Simulation summary

At the r²SCAN level, MgAuZn2 (space group Pmmn, orthorhombic) shows an Au-site Vzz of -5.06 ×10²¹ V/m² and a quadrupole asymmetry parameter for gold of 0.40.
At the r²SCAN+rVV10 with HSE06 band edges level, La on Ba's site in Ba(OH)I (space group Pnma) (in the growth that favours it most) (remark: further charges may be stable) shows a defect formation energy at mid-gap of 1.14 eV.
At the r²SCAN level, YPd5Au2 (space group I4/mmm, tetragonal) shows an Au-site Vzz of -0.62 ×10²¹ V/m², a quadrupole asymmetry parameter for gold of 0.00, a magnitude of the Au quadrupole coupling constant of 8.20 MHz and a highest-frequency Au NQR line of 4.10 MHz.
At the r²SCAN with HSE06 band edges level, Pr_Cd in MgCd7O8 (space group P3m1, trigonal) (site 3d at 0.5 0.5 0.99, in the growth that favours it most) (remark: further charges may be stable; Its formation energy is below zero at every Fermi level, so either the crystal takes up this defect in bulk, or a competing phase that would limit it isn't listed) shows an E_f(q = 0, EF = E_VBM) of -0.45 eV.
According to r²SCAN, the 193Ir Mössbauer spectrum of Zr6IrGa2 (space group P-62m, hexagonal) has a quadrupole splitting ΔEQ of Ir of 7.18 mm/s, an Ir-site Vzz of 46.6 ×10²¹ V/m² and a quadrupole asymmetry parameter for iridium of 0.00.
At the r²SCAN+U+rVV10 shifted to the HSE06 gap level, MoOF3 (space group Cm) shows a threshold energy for direct absorption of 10 per micrometer of 2.33 eV and a direct absorption coefficient at 589 nm of 9.2 per μm.
At the r²SCAN with spin–orbit coupling level, LaInIrO6 (space group P-31c, trigonal) shows a m_orb(Ir) for M ∥ [102] of -0.025 Bohr magnetons, a m_orb(O) for M ∥ [102] of 0.010 Bohr magnetons, an Ir orbital moment for magnetization along [1 0 −0.15] of -0.013 Bohr magnetons and an O orbital moment for magnetization along [1 0 −0.15] of 0.011 Bohr magnetons.
According to r²SCAN with spin–orbit coupling, CrNi2B4 (space group Immm, orthorhombic) has a MAE density of 0.39 MJ/m³ and an E_MAE of 0.13 meV per magnetic atom.
According to r²SCAN, AuZn2Ga8 (space group C2/m, monoclinic) has an Au-site Vzz of 3.66 ×10²¹ V/m², a quadrupole asymmetry parameter for gold of 0.80, a magnitude of the Au quadrupole coupling constant of 48.4 MHz and a highest-frequency Au NQR line of 26.6 MHz.
At the r²SCAN with HSE06 band edges level, Mn_W in WSb2O6 (space group P-1, triclinic) (site 2i at 0.23 0.27 0.01, in the growth that favours it most) (remark: further charges may be stable) shows an E_f(q = -2, EF = E_VBM) of 5.18 eV and an E_f(q = -3, EF = E_VBM) of 6.68 eV.
At the r²SCAN+rVV10 level, the 193Ir Mössbauer spectrum of IrTe2Cl (space group R3m, rhombohedral) shows a quadrupole splitting ΔEQ of Ir of 2.87 mm/s, an Ir-site Vzz of 18.6 ×10²¹ V/m² and a quadrupole asymmetry parameter for iridium of 0.00.
According to r²SCAN, La5Au3 (space group P63/mcm, hexagonal) has an Au-site Vzz of -11.4 ×10²¹ V/m², a quadrupole asymmetry parameter for gold of 0.80, a magnitude of the Au quadrupole coupling constant of 150 MHz and a highest-frequency Au NQR line of 82.9 MHz.